Task: estimate the r²SCAN result for a Zn atom (bonded to 3 O; to 4 O without the defect; 2.24 Å from the defect) at an O vacancy (charge 0; the missing O was bonded to 1 In, 1 Ga and 1 Zn; nearest metals In at 1.6 Å, Ga at 1.7 Å, Zn at 2.2 Å, Zn at 3.0 Å and Ga at 3.6 Å) in amorphous-phase InGaZnO4 (remark: not checked against measurements; a learned potential made the glass; with the core hole its sign may differ).
Answer: initial-state chemical shift of the Zn 1s binding energy from its mean in the defect-free film 0.59 eV and initial-state contribution to the Zn 1s binding energy shift, referenced to the same atom with no defect present 0.80 eV

Q: What does r²SCAN give for a Zn atom (bonded to 5 O; to 4 O without the defect; 2.63 Å from the defect) at interstitial H (charge -1; as a hydroxyl; nearest metals Zn at 2.3 Å, Ga at 2.5 Å, Ga at 2.5 Å, Zn at 2.6 Å and Zn at 2.8 Å) in amorphous indium gallium zinc oxide with an atomic ratio of In:Ga:Zn = 2:1:2 (remark: not checked against measurements; a learned potential made the glass; metals trap two of the electrons, and in HSE06 such forms are almost never as stable as charge +1; without the cell's charged background, about 0.2 eV higher per unit of positive charge; with the core hole its sign may differ)?
A: The initial-state chemical shift of the Zn 1s binding energy from its mean in the defect-free film is -0.01 eV and the initial-state contribution to the Zn 1s binding energy shift, referenced to the same atom with no defect present is -0.21 eV.

Q: What does r²SCAN give for a Zn atom (bonded to 4 O; 2.48 Å from the defect) at interstitial H (charge -1; as a hydroxyl; nearest metals Zn at 2.3 Å, Zn at 2.5 Å, In at 2.6 Å, In at 2.6 Å and In at 2.9 Å) in amorphous indium gallium zinc oxide with an atomic ratio of In:Ga:Zn = 3:1:2 (remark: not checked against measurements; a learned potential made the glass; it may ionize in a larger cell; metals trap two of the electrons, and in HSE06 such forms are almost never as stable as charge +1; without the cell's charged background, about 0.2 eV higher per unit of positive charge; with the core hole its sign may differ)?
A: The initial-state chemical shift of the Zn 1s binding energy from its mean in the defect-free film is -0.03 eV and the initial-state contribution to the Zn 1s binding energy shift, referenced to the same atom with no defect present is 0.30 eV.

Q: What does r²SCAN give for a Zn atom (bonded to 4 O; 3.20 Å from the defect) at an O vacancy (charge +2; the missing O was bonded to 1 In and 3 Zn; nearest metals In at 2.0 Å, Zn at 2.4 Å, Zn at 2.4 Å, Zn at 2.5 Å and Zn at 3.1 Å) in amorphous indium gallium zinc oxide with an atomic ratio of In:Ga:Zn = 1:1:4 (remark: not checked against measurements; a learned potential made the glass; without the cell's charged background, about 0.2 eV higher per unit of positive charge; with the core hole its sign may differ)?
A: The initial-state chemical shift of the Zn 1s binding energy from its mean in the defect-free film is -0.25 eV and the initial-state contribution to the Zn 1s binding energy shift, referenced to the same atom with no defect present is -0.06 eV.

Q: What does r²SCAN give for a Zn atom (bonded to 4 O; to 5 O without the defect; 2.43 Å from the defect) at interstitial H (charge -1; as a hydroxyl; nearest metals Zn at 2.4 Å, Zn at 2.5 Å, Zn at 2.6 Å, Ga at 2.6 Å and Zn at 3.0 Å) in amorphous indium gallium zinc oxide with an atomic ratio of In:Ga:Zn = 1:3:6 (remark: not checked against measurements; a learned potential made the glass; metals trap two of the electrons, and in HSE06 such forms are almost never as stable as charge +1; includes a lasting rearrangement of the glass; without the cell's charged background, about 0.2 eV higher per unit of positive charge; with the core hole its sign may differ)?
A: The initial-state chemical shift of the Zn 1s binding energy from its mean in the defect-free film is 0.28 eV and the initial-state contribution to the Zn 1s binding energy shift, referenced to the same atom with no defect present is 0.01 eV.

Task: estimate the r²SCAN result for a Zn atom (neighbours O at 1.82, 1.84 and 1.96 Å; nearest metal Zn at 2.68 Å; 2.73 Å from the defect) at an O vacancy (charge +2; the missing O was bonded to 1 In and 3 Zn; nearest metals In at 2.1 Å, Zn at 2.3 Å, Zn at 2.7 Å, Zn at 3.1 Å and Zn at 3.2 Å) in In-Zn-O in the amorphous phase (In:Zn at. ratio 1:3) (remark: not checked against measurements; a learned potential made the glass; without the cell's charged background, about 0.2 eV higher per unit of positive charge; with the core hole its sign may differ).
Answer: initial-state chemical shift of the Zn 1s binding energy from its mean in the defect-free film 0.99 eV and initial-state contribution to the Zn 1s binding energy shift, referenced to the same atom with no defect present 1.30 eV

Task: estimate the r²SCAN result for a Zn atom (bonded to 3 O; to 4 O without the defect; 2.50 Å from the defect) at an O vacancy holding one H (charge +1; as H on metal; the missing O was bonded to 1 Ga and 2 Zn; nearest metals Ga at 1.8 Å, Zn at 2.0 Å, Zn at 2.5 Å, Zn at 3.5 Å and Zn at 3.7 Å) in amorphous indium gallium zinc oxide with an atomic ratio of In:Ga:Zn = 1:1:2 (remark: not checked against measurements; a learned potential made the glass; without the cell's charged background, about 0.2 eV higher per unit of positive charge; with the core hole its sign may differ).
Answer: initial-state chemical shift of the Zn 1s binding energy from its mean in the defect-free film 0.62 eV and initial-state contribution to the Zn 1s binding energy shift, referenced to the same atom with no defect present 1.17 eV

Q: What does r²SCAN give for a Zn atom (bonded to 4 O; 3.36 Å from the defect) at interstitial H (charge -1; as H on metal; nearest metals Zn at 1.6 Å, Zn at 1.7 Å, In at 2.6 Å, Ga at 2.9 Å and Zn at 3.2 Å) in amorphous indium gallium zinc oxide with an atomic ratio of In:Ga:Zn = 2:1:1 (remark: not checked against measurements; a learned potential made the glass; usually not the lowest form at this charge; includes a lasting rearrangement of the glass; without the cell's charged background, about 0.2 eV higher per unit of positive charge; with the core hole its sign may differ)?
A: The initial-state chemical shift of the Zn 1s binding energy from its mean in the defect-free film is 0.15 eV and the initial-state contribution to the Zn 1s binding energy shift, referenced to the same atom with no defect present is 0.11 eV.